Within MS-B86bl, Zn2ZrGe2 (Cmcm) (remark: doubtful: it includes the strain energy of another functional's geometry) is found to have a formation energy of -0.39 eV per atom.

Within HISS, the (110) surface of Hf3ZrC4 (P4/mmm) (thickness t = 11.6 Å) is found to have an electronic density of states near the Fermi level (within about 0.2 eV) of 0.093 states/eV per atom.

Within DFT (LDA), a neutral Ba-site vacancy in LiBaSb (P63/mmc) (24 atoms per supercell) is found to have a total spin moment per cell of 0.000 μ_B and a largest single-site spin moment (m_max) of 0.000 μ_B.

A neutral P-site vacancy in SrLaPSe (R3m) (28 atoms per supercell) was studied in DFT (LDA) (remark: doubtful), where its largest single-site spin moment (m_max) equals 0.011 μ_B.

A neutral Mg interstitial in MgCu2SiS2Se2 (C2) (pure-element reservoirs, 32-atom supercell) was studied in PET-OMat-S (machine-learned potential), where its formation energy equals 1.04 eV.

The (11-20) surface of W2RuIr4Cu (P3m1) (thickness t = 5.5 Å) was studied in hybrid DFT (HSE06), where its calculated energy band gap equals 0.00 eV.

CdCl2-type CoCl2 (R-3m) was studied in hybrid DFT (HSE06), where its largest single-site spin moment (m_max) equals 2.676 μ_B. As measured, it has an ordered moment of 3.1 μB (rhombohedral, for Co, neutron diffraction).

Within r²SCAN+rVV10, Au substituting for Rh (10-fold site) in YRh4Ga6 (P-6m2) (1 in 12) is found to have an electronic density of states near the Fermi level (within about 0.4 eV) of 0.391 states/eV per atom.

Within PET-OMAD-S (machine-learned potential), a neutral Cd-site vacancy (next to 2 Se and 2 Te) in Cd2HgSeTe2 (Cm) (pure-element reservoirs, 36-atom supercell) is found to have a formation energy of 2.13 eV.

A Ni dopant on a Cu site in ZrCuGe2 (P4/nmm) (site fraction 1/8) was studied in DFT (r2SCAN), where its electronic density of states near the Fermi level (within about 0.4 eV) equals 0.407 states/eV per atom.

Within hybrid DFT (HSE06), a F dopant on an O site (site 6 of 12) in gamma-CuMoO4 (P-1) (site fraction 1/24) (remark: doubtful) is found to have a calculated maximum bandgap in the neighbourhood of the Fermi energy of 2.036 eV, a calculated gap between the highest occupied and lowest unoccupied levels of 0.953 eV, a total spin moment per cell of 1 μ_B and a largest single-site spin moment (m_max) of 0.759 μ_B.

Within LDA+U, PrCo2Si2 (I4/mmm) is found to have an electronic density of states near the Fermi level (within about 0.2 eV) of 3.374 states/eV per atom, a spin polarisation near the Fermi level of 41.93 % and a largest single-site spin moment (m_max) of 0.463 μ_B.

Within DFT (r2SCAN), a S dopant on a Se site (3-fold site) in a sheet of HfSe3 (site fraction 1/48) is found to have a unit cell dimension a of 3.741 angstrom, a unit-cell edge length b of 5.449 angstrom, a geometric thickness (center to center of the outermost atoms) of 6.269 angstrom, a ⟨d_NN⟩ at the dopant site of 2.228 angstrom and a per-atom area change ΔA/A_0 of -0.201 %.

Within DFT (r2SCAN), Ba2TaS2Se2 (I4/mmm) is found to have an electronic density of states near the Fermi level (within about 0.4 eV) of 0.371 states/eV per atom.

A Mg dopant on a Na site (6-fold site) in Na5LaW4O16 (I41/a) (site fraction 1/10) was studied in DFT-PBEsol (remark: doubtful: two programs disagree under PBEsol), where its largest single-site spin moment (m_max) equals 0.297 μ_B.

The (010) surface of Li2TaO3 (C2/m) (thickness t = 4.4 Å) was studied in hybrid DFT (HSE06), where its calculated energy band gap equals 3.01 eV.